Computed values

- HfTiRuPtSb₂ (Cc, No. 9), +2.4% uniaxial strain along [010], other dimensions held: DSH+SOC computed band gap E_g 1.25 eV
- InAl₂P₃ (I-4m2, No. 119), at 4 GPa: DD-RSH-CAM computed band gap E_g 2.22 eV
- Pb₂HgSSe₂ (Imm2, No. 44): vdW-DF3-opt2 computed band gap E_g 0.00 eV
- CsRbCaFI₃ (Imm2, No. 44): DFT-r2SCAN computed band gap E_g 4.15 eV
- Pb₃Be₂S₅ (R-3m, No. 166): rSCAN computed band gap E_g 0.00 eV
- BaTa₂O₆ (P-31m, No. 162): DFT-HSE06 computed band gap E_g 5.88 eV; vs experimental value: BaTa2O6 (orthorhombic): band gap 4.1 eV
- AgPd (P4/nmm, No. 129), 2 + 2 superlattice: DFT-PBEsol computed band gap E_g 0.00 eV
- ZrWS₂Te₂ (P3m1, No. 156), on the lattice of TiWS2Te2: DFT-HSE06 computed band gap E_g 0.00 eV
- anatase-type SnO2 (I41/amd): DFT-HSE06 computed band gap E_g 3.34 eV; vs experimental value: SnO2 (phase not stated): band gap 3.6 eV (macroscopic bulk)
- Ca₂Zn₂SiGe (P-6m2, No. 187): DFT-HSE06 computed band gap E_g 0.00 eV
- Ti5AgAl4 (P4/mmm): DFT-PBEsol computed band gap E_g 0.00 eV
- SnFBr (C2/m, No. 12), at 2 GPa: DFT (LDA) computed band gap E_g 1.68 eV